SevenNet-0 (machine-learned potential) gives TiPtNiZn (I-4m2) (remark: doubtful: it relaxed to a cell whose proportions differ from the given one's by over 8%) a c44 of 38.74 GPa and a Voigt-Reuss-Hill Poisson ratio ν_VRH of 0.428.